Calculations on Nb_Hf (site 2 of 2) in Zr2Hf3C5 (C2/m, #12) (sublattice concentration 1/9) with GGA-PBE yield a DOS near E_F (about ±0.4 eV) of 0.165 states/eV per atom.